Computed values

crystal & system & method & remark & result \\
\hline
OH-functionalized amorphous SiO₂ at 4.1 OH/nm² & etch step (*O)2SiF2 + ClF3(g) → (*O)SiF3 + *OClF2 (ClF3 breaking the Si-O back bond; once the site has reacted with 1 HF), Si site, starting coordination 2 F (1.57, 1.58 Å) + 2 O (1.60, 1.61 Å), rupture of the 1.61 Å bond, lateral cell area 1.45 nm² & HSE06-D3(BJ)//r2SCAN+rVV10 & r2SCAN+rVV10 missed its lab check on barriers; a higher saddle may lie on the way; a lower path may exist; one patch of a glass that a learned potential made; one site of one small amorphous model; the surface is metastable, as it has a lower form & intrinsic activation barrier (referenced to the adsorbed reactants) 0.65 eV; ETS (relative to separated reactants) 0.18 eV; reverse barrier height 0.70 eV; ΔE‡_overall (maximum of Ej − Ei with state j after state i) 0.65 eV \\
Ge(111) with a single hydrogen atom chemisorbed on each first-layer germanium atom & etch step (*Ge)SiH(OH)2 + HF(g) + H2O(g) → *GeH + H2O(g) + SiHF(OH)2(g) (HF breaking the last Si-Ge back bond, with H2O as the proton's relay), lateral cell size: 1.25 nm² & HSE06-D3(BJ)//r2SCAN+rVV10 & r2SCAN+rVV10 missed its lab check on barriers & intrinsic activation barrier (referenced to the adsorbed reactants) 1.15 eV; ETS (relative to separated reactants) 0.07 eV; reverse barrier height measured from the adsorbed product state 1.76 eV \\
(2×1) Si(100) with one hydrogen atom chemisorbed on each atom of the surface dimers & etch step (*Si)2(*SiH)SiH + HCl(g) → (*Si)(*SiH)SiHCl + *SiH (HCl breaking the Si-Si back bond; doped with P; P in place of a subsurface Si, two bonds from the site), lateral cell size: 1.18 nm² & RPBE//r2SCAN+rVV10 & r2SCAN+rVV10 missed its lab check on barriers; a state is metallic, and so sensitive to the k-mesh; for very heavy doping, and the dopant's effect is uncertain by about 0.1 eV; other bonds change too & intrinsic activation barrier (referenced to the adsorbed reactants) 1.51 eV; ETS (relative to separated reactants) 1.65 eV; Ea,rev (from an intermediate) 0.91 eV; ΔE‡_overall (maximum of Ej − Ei with state j after state i) 1.65 eV \\
bare 4H-SiC (112̄0) slab & etch step F2(g) → F (on 1 C) + F (on 1 Si) (F2 breaking its F-F bond), in-plane supercell area: 1.07 nm2 & r2SCAN+rVV10 & not checked against measurements; no saddle was found & reaction barrier with respect to the path's starting point 0.00 eV \\
(011̄2) surface of α-AlF₃ at its pentacoordinate site & ligand transfer F* + BCl3 → Cl* + BFCl2, which hands Cl to a top Al atom (originally bonded to 5 F; already with 1 Cl in place of as many F), in-plane supercell area: 1.92 nm2 & ωB97M-V//r2SCAN+rVV10 & r2SCAN+rVV10 missed its lab check on barriers; no saddle was found; other bonds change too; the ligand ends on another atom & ΔE‡ relative to the adsorbed state 0.55 eV \\
hydroxylated α-Al2O3(0001), with 15.3 bridging OH per nm² & reaction O-H* + SiHMe(OEt)2 → O-SiHMe(OEt)* + EtOH (first ligand exchange), 1.37 nm² cell & r2SCAN+rVV10 & this method missed its lab check on barriers; a higher saddle may lie on the way & transition-state energy above the adsorbed reactants 1.04 eV; energy of the transition state with respect to the infinitely separated reactants 0.09 eV; Ea,rev (from adsorbed products) 1.15 eV; overall activation energy (maximum energy increase from any state to any later state, including desorption) 1.04 eV \\
clean Si(001)-2x1 & reaction SnH4(g) → SnH3* + H* (dissociative adsorption) at neighbouring atoms of two dimers in one row (bare Ge and bare Ge), 2.36 nm² simulation cell & HSE06-D3(BJ)//r2SCAN+rVV10 & r2SCAN+rVV10 missed its lab check on barriers; a barrierless path may exist; a state with two lone dangling bonds may have a lower, spin-polarized form & transition-state energy relative to the adsorbed state 0.42 eV \\
Ni(111) with 1.2×10¹⁴ Cl/cm² on its terrace & etch step *Ni + *Cl → NiCl(g) (the Ni is an adatom, and takes Cl from the terrace), in-plane supercell area: 0.83 nm2 & RPBE//r2SCAN+rVV10 & not checked against measurements; a higher saddle may lie on the way & reaction barrier 0.21 eV; Ea,rev (from the adsorbed products) 0.18 eV \\
La₂Si₂O₇ in the amorphous state & reaction Si-O + CH3OH → Si-OCH3 + H-O of one molecule with one Si-O bond, attack on Si bonded to 4 O, cleaving one typical 1.66 Å bond to O that bridges 2 Si at 118° & PBE0-D3(BJ) on r2SCAN+rVV10 geometries & barely checked against measurements; a learned potential made the glass; other bonds change too; probably about 0.2 eV too low, to judge by coupled cluster on molecules; the search is unsure in glasses with a metal; includes the molecule's move from another atom, where it may react more easily & barrier to reaction from the molecule's energetically most favourable state beside the bond 1.16 eV \\
otherwise clean GaN(101̄0) surface with a lone In atom in the nearest same-kind top site that isn't bonded to the site & reaction CH3* + H* → CH4(g) (recombinative desorption) at two bonded surface atoms (Ga-CH3 and N-H), 1.32 nm² simulation cell & RPBE//r2SCAN+rVV10 & r2SCAN+rVV10 missed its lab check on barriers & energy barrier 2.36 eV; activation energy of the reverse reaction starting from the adsorbed products 1.18 eV \\
fluorinated (1̄11)-oriented slab of monoclinic ZrO₂ with 18.0 × 10¹⁴ fluorine atoms per cm² & ligand transfer F* + SiCl4 → Cl* + SiFCl3, which hands Cl to a top Zr atom (originally bonded to 5 F and 3 O; already with 1 Cl in place of as many F), in-plane supercell area: 1.33 nm2 & rev-vdW-DF2//r2SCAN+rVV10 & r2SCAN+rVV10 missed its lab check on barriers; a higher saddle may lie on the way; the starting surface has a lower form; the surface is metastable, as it has a lower form & ΔE‡ relative to the adsorbed state 1.26 eV; ETS relative to the separated reactants 0.91 eV; Ea,rev (from the adsorbed products) 0.53 eV \\
hydroxylated monoclinic HfO₂(1̄11) with 2.3×10¹⁴ cm⁻² terminal and 2.3×10¹⁴ cm⁻² bridging OH groups & reaction O-H* + Cu(acac)2 → O-Cu(acac)* + Hacac (first ligand exchange), 1.31 nm² simulation cell & HSE06-D3(BJ)//r2SCAN+rVV10 & r2SCAN+rVV10 missed its lab check on barriers; a higher saddle may lie on the way; a lower path may exist; crowded by its periodic images & transition-state energy relative to the adsorbed state 1.22 eV; TS energy vs. separated reactants -1.38 eV; activation energy of the reverse reaction starting from the adsorbed products 0.12 eV \\
beta-Si₃N₄ (0001) surface bearing 6.0 NH₂ and 6.0 NH per nm² & etch step (*N)2GeF2 + HF(g) → (*N)GeF3···*NH (HF adding across the Ge-N back bond; once the site has reacted with 1 HF; Ge in place of the reacting Si atom; the site also has a dative bond to *NH2), in-plane supercell area: 1.50 nm2 & RPBE//r2SCAN+rVV10 & r2SCAN+rVV10 missed its lab check on barriers & ΔE‡ relative to the adsorbed state 0.96 eV; ETS relative to the separated reactants 0.38 eV; activation energy of the reverse reaction 0.28 eV \\
unpassivated GaN(101̄0) surface & etch step CCl4(g) → CCl3 (on 2 Ga) + Cl (on 1 Ga), where the CCl3 is held only through its Cl, with no bond from its C to the surface (CCl4 breaking its C-Cl bond), lateral cell size: 0.99 nm² & RPBE//r2SCAN+rVV10 & not checked against measurements; a structure isn't fully relaxed; the path was followed in a higher electronic state & intrinsic activation barrier (referenced to the adsorbed reactants) 0.44 eV; ETS (relative to separated reactants) 0.57 eV; ΔE‡_overall (maximum of Ej − Ei with state j after state i) 0.57 eV \\
clean m-WO₃(001) & etch step NF3(g) → F (on 1 W) + NF2 (on 1 O) (NF3 breaking its N-F bond), in-plane supercell area: 1.08 nm2 & RPBE//r2SCAN+rVV10 & not checked against measurements & ΔE‡ relative to the adsorbed state 0.81 eV; ETS relative to the separated reactants 1.14 eV; activation energy of the reverse reaction 0.79 eV; maximum energy climb along the reaction path, from any state to a later one 1.14 eV \\
uncovered Ta(110) surface & reaction NH2* → NH* + H* (ligand's decomposition on a metal; following NH3 → NH2* + H), 1.23 nm² simulation cell & rev-vdW-DF2//r2SCAN+rVV10 & not checked against measurements & energy barrier 0.19 eV; activation energy of the reverse reaction 1.75 eV \\
hydroxylated wz-ZnO(101̄0) surface bearing 3.0 terminal and 3.0 bridging OH plus 3.0 H₂O per nm² & reaction O-H* + SiH2Cl2 → O-SiH2Cl* + HCl (first ligand exchange), 1.34 nm² simulation cell & RPBE//r2SCAN+rVV10 & r2SCAN+rVV10 missed its lab check on barriers; a higher saddle may lie on the way & Ea, largest rise from a local minimum to a saddle point 0.48 eV; TS energy vs. separated reactants 0.76 eV; ΔE‡_rev, largest rise from a minimum to a saddle 0.98 eV; overall activation energy, largest rise from any state to a later one, with desorption included 0.76 eV \\
bare TiN(100) & reaction CCTBA → CO* + C11H10Co2O5* (dissociative adsorption), 1.16 nm² cell & r2SCAN+rVV10 & this method missed its lab check on barriers & transition-state energy relative to the adsorbed state 0.88 eV; TS energy vs. separated reactants -1.98 eV; activation energy of the reverse reaction 0.77 eV; overall barrier height, largest energy difference between any state and a later, higher one 0.88 eV \\